First-principles data

trigonal Cd4Zn4Se7Te (space group P3m1, no. 156), substitutional Ga on the Cd site (site 3 of 4), 1 in 12 by r²SCAN -> substitution energy 0.9 eV
tetragonal SnO, substitutional P on the Sn site, 1 in 16 by optB88-vdW (remark: doubtful: it includes the strain energy of another functional's geometry) -> substitution energy 1.2 eV
hexagonal Ca5Bi3 (space group P63/mcm, no. 193), substitutional Cd on the Bi site, 1 in 12 by r2SCAN+SOC (remark: doubtful: it includes the strain energy of another functional's geometry) -> substitution energy 2.0 eV
trigonal Ge2Si5C5 (space group P3m1, no. 156), substitutional Sn on the Si site (site 3 of 5), 1 in 20 by LDA (remark: doubtful: it includes the strain energy of another functional's geometry) -> substitution energy 0.7 eV